Calculated properties

Within HSE06, interstitial H complexed with a substitutional Ti impurity at the Hf site (H_i–Ti_Hf) in polar orthorhombic HfO2 (space group Pca21, No. 29) (charge -3, spin 1, about C1 symmetry) (remark: the electron may be partly the host's own) is found to have a combined contribution of all hydrogen atoms to the net spin magnetisation of 0.02 electrons, a combined contribution of all hafnium atoms to the net spin magnetisation of 0.07 electrons, a combined contribution of all oxygen atoms to the net spin magnetisation of 0.22 electrons and a combined contribution of all titanium atoms to the net spin magnetisation of 1.68 electrons.